According to SCAN+rVV10, AuAgCl6 (P312) (+2.25% shear strain between [0001] and [1-100]) has a ΔE vs. the undeformed cell of 0.390 meV atom⁻¹ and a tangential stress of 0.240 GPa. At the SevenNet-l3i5 (machine-learned potential) level, Rb$_2$PdF$_3$Cl (Amm2) (remark: without LO-TO splitting) shows a maximum zone-center phonon frequency (no LO-TO splitting) of 463 cm-1. At the SevenNet-0+D3(BJ) (machine-learned potential) level, CsErS2 (R-3m) shows a min. optical phonon freq. at Γ (imag. as negative) of 55.38 cm-1. At the DFT-r2SCAN level, ordered Sn$_{0.2}$Ge$_{0.4}$Si$_{0.4}$ (Cm) (remark: doubtful: the gap is so narrow that the bands may be inverted) shows an electron effective mass of 0.23 m_e. At the SevenNet-0 (machine-learned potential) level, Pb$_2$MgSe$_2$Te (Immm) (remark: without LO-TO splitting) shows a maximum zone-center phonon frequency (no LO-TO splitting) of 177 cm-1. According to DFT-PBEsol, Mg3Zn3S4Te2 (P3m1) has an incompressibility of 54 GPa. At the DFT-HSE06 level, PbRuTeO6 (P312) (at 5 GPa) shows an average volume per atom of 13.6 Å3/atom. At the mBJ level, SrCd3C4N8 (R-3m) (remark: doubtful) shows a directionally averaged hole effective mass (harmonic mean) of 0.941 m_e. According to DFT-PBEsol, K3Bi3Te2SSe3 (Cm) has an isotropic shear modulus μ (Hill approximation) of 18.19 GPa, an E$_{VRH}$ of 45.78 GPa, a highest phonon frequency at q = 0 for the cell used in the calculation of 193.9 cm-1, an excess enthalpy over a mechanical mixture of R3m KBiSSe and R3m KBiTeSe of 15.39 meV atom⁻¹, a ν$_{VRH}$ of 0.259 and a longitudinal sound velocity v$_l$ (polycrystalline) of 3.157 km s⁻¹. At the PBEsol+DMFT level, Ca$_2$FeCo$_3$Si$_2$P$_2$ (C2) shows a largest persistent d-electron local moment in the paramagnet of 0.191 μ_B, a maximum instantaneous local moment of a d shell of 1.669 μ_B and a quasi-particle mass in units of the bare band mass of 1.284. At the HSE03 level, NaCu$_3$SSe (P3m1) shows a calculated direct band gap of 2.146 eV and a directionally averaged hole effective mass (harmonic mean) of 0.657 m_e. According to DFT-PBEsol, AgCuAl$_2$Se$_4$ (I$\bar{4}$2m) (remark: without LO-TO splitting) has a maximum zone-center phonon frequency (no LO-TO splitting) of 378 cm-1. At the DFT-PBEsol level, delafossite silver aluminium oxide (R$\bar{3}$m) shows a min. optical phonon freq. at Γ (imag. as negative) of 99.67 cm-1, an average lattice thermal conductivity at 300 K of 43.71 W m⁻¹ K⁻¹, a phonon thermal conductivity κ$_{ph}$ in the plane normal to c at 300 K of 46.12 W m⁻¹ K⁻¹, a κ$_{ph}$ ∥ c at 300 K of 38.89 W m⁻¹ K⁻¹ and a Tr(κ$_L$)/3 at 300 K with zero isotopic mass variance of 44.23 W m⁻¹ K⁻¹. At the DFT-r2SCAN level, BeCdO$_2$ (I$\bar{4}$2d) (pressurized to 3 GPa) shows a volume strain ε$_V$ of -2.028 %. At the DFT-PBEsol level, BeZnCd$_2$S$_2$Se$_2$ (Pm) shows an incompressibility of 65 GPa. At the HISS level, In2Au3Sb5 (R3m) shows a density of states N(E) averaged over approximately E$_F$ ± 0.2 eV of 0.458 states/eV per atom. According to LAK, Ta$_2$BeNb$_3$ (R$\bar{3}$m) (remark: doubtful: it includes the strain energy of another functional's geometry) has an E$_{form}$ of 0.21 eV/atom. At the DFT-PBEsol level, BaMgAsF (P4/nmm) (remark: without LO-TO splitting) shows a maximum zone-center phonon frequency (no LO-TO splitting) of 315 cm-1. According to DFT (LDA), TaNb5N6 (P-62m) has a calculated E$_g$ of 0.00 eV. According to r²SCAN+D3(BJ)-ATM, TiPdIn (Cmcm) has an average volume per atom of 17.2 Å3/atom. According to HSE06+D3(BJ), ZrTi$_2$S$_3$Se$_3$ (P3m1) has an average volume per atom of 20.1 Å3/atom. According to DFT-PBEsol, Zr$_4$Mo (C2/m) (remark: without LO-TO splitting) has a maximum zone-center phonon frequency (no LO-TO splitting) of 192 cm-1. According to DD-RSH-CAM, K$_2$LuGaO$_4$ (P2/m) (at the lattice parameters of K$_2$LuInO$_4$) has a calculated direct band gap of 5.327 eV. According to HSE06+D3(BJ), AuTeH (P$\bar{1}$) has a min. optical phonon freq. at Γ (imag. as negative) of 41.87 cm-1.